DFT results

| Compound | Space group | Case | Method | Strain-induced change in total energy [meV atom⁻¹] | Direction-averaged in-plane stress σ_ip (positive for tension) [GPa] |
|---|---|---|---|---|---|
| CdZn₄S₃Te₂ | R3m | +1.5% biaxial strain parallel to (112̄0), zero out-of-plane strain | Stillinger-Weber (force field) | 6.427 | 2.700 |